CaAg2SiSe3S in No. 1; TM (remark: doubtful: it relaxed to a cell whose proportions differ from the given one's by over 8%); alloy formation enthalpy from the I222 parent compounds CaAg2SiSe4 and CaAg2SiS4: 0.868 meV atom⁻¹